## orthorhombic CdHgTe₂ [Pmn2₁], Hg_Cd defect, in the growth limit that most favours this defect
r2SCAN+rVV10 with HSE06 band edges results
energy of defect formation with the Fermi level at the gap centre: 0.01 eV